rev-vdW-DF2 run on α-cristobalite SiO2(101) with 4.9 single silanols per nm², band of the O-H stretch of hydrogen-bonded OH bonded to Si (the higher in wavenumber of 2 such; one mode per cell) at the reacting site after the step O-SiH3* + H2O → O-SiH2(OH)* + H2 (earlier: SiH3(NiPr2) binds at O-H and loses NiPr2 as HNiPr2), 1.6 nm² cell (remark: not checked against measurements; the product may have lower forms) finished: IR band intensity per simulation cell (electric field along the surface normal) = 63 km/mol
rev-vdW-DF2 run on otherwise hydrogen-terminated Si(110) surface, band of the Si-H stretch of SiH bonded to three Si (one mode per cell) at the reacting site before the step SiH3CH3(g) → SiH2CH3* + H* (at two bonded surface atoms (bare Si and bare Si)), cell area 1.3 nm² (remark: not checked against measurements) finished: IR band intensity per simulation cell (electric field along the surface normal) = 7.8 km/mol
rev-vdW-DF2 run on β-Si3N4(0001) with 6.0 NH2 and 6.0 NH per nm², band of the bend of NH bonded to two Si (the 4th highest in wavenumber of 4 such; one mode per cell) at the reacting site after the step N-HfCl3* + NH3 → N-HfCl2(NH2)* + HCl (earlier: HfCl4 binds at N-H and loses Cl as HCl), 1.5 nm² cell (remark: not checked against measurements; the product may have lower forms; less sure, as it couples to atoms that were held) finished: IR band intensity per simulation cell (electric field along the surface normal) = 4.8 km/mol